First-principles data

dissociative attachment process e + COCl₂ → O⁻ + CCl₂ in the gas phase
functional: ωB97M-V//ωB97X-D3(BJ)
remark: not checked against measurements
0 K thermochemical limit for the reaction: 5.71 eV

gas-phase dissociative ionization e⁻ + Hdmap → CH3CH(CH2)OH + NMe2⁺ + 2 e⁻, parent molecule: 1-dimethylamino-2-propanol
functional: PBE0-D3(BJ)//ωB97X-D3(BJ)
remark: a ground state's spin is unsure; the ion is taken intact, though it has a lower isomer
0 K thermochemical limit for the reaction: 11.97 eV